{"formula": "Ga7AlAs8", "sg": "Cm", "case": "neutral V(As) (site 8 of 8), supercell of 48 atoms", "xc": "PBEsol", "average outward displacement of the defect's nearest neighbors [Å]": -0.278, "maximum atomic displacement in the host lattice [Å]": 0.651}
{"formula": "MgCd4Se2Te3", "sg": "Cm", "case": "neutral Cd vacancy (next to 4 Te), 30-atom cell", "xc": "r2SCAN", "average outward displacement of the defect's nearest neighbors [Å]": -0.261, "maximum atomic displacement in the host lattice [Å]": 0.273}
{"formula": "ScInAlN3", "sg": "P3m1", "case": "neutral V(Al) (site 1 of 2), supercell of 36 atoms", "xc": "PBEsol", "average outward displacement of the defect's nearest neighbors [Å]": 0.559, "maximum atomic displacement in the host lattice [Å]": 0.681}
{"formula": "K2CdN12", "sg": "C2/m", "case": "neutral V(K), supercell of 45 atoms", "xc": "PBEsol", "average outward displacement of the defect's nearest neighbors [Å]": 0.229, "maximum atomic displacement in the host lattice [Å]": 0.510}